Computed values

At the r²SCAN level, orthorhombic Ag2ClF2 (Fddd, no. 70) shows a me* of 2.10 m_e.